First-principles data

interstitial C near the interface of nitrided SiO2 on the polar faces of 4H-SiC, 0.6 Å into the amorphous SiO2 from interface 2, the C face, (000-1), of 4H-SiC against nitrided SiO2, bonded to 2 C at charge +2, bonded to 1 C + 3 Si at charge -2
functional: HSE06 hybrid DFT
remark: one site in one model; includes a wider rearrangement of the stack; its rebonding leaves an atom further out short of a bond; the defect moves or rebonds away from this site; not converged with the cell's size; this method missed its lab check
vertical level above valence band of 4H-SiC (charge +1 to 0): 2.03 eV
relaxation energy after the vertical transition (charge +1 to 0): 0.67 eV
vertical level above valence band of 4H-SiC (charge 0 to +1): 0.67 eV
relaxation energy after the vertical transition (charge 0 to +1): 0.69 eV
mass-weighted displacement ΔQ between the charge states (+1/0): 2.0 amu^½ Å